Computed values

Q: What does GW (G0W0 from r²SCAN) give for CaCl3K (No. 148)?
A: The computed bandgap is 8.83 eV.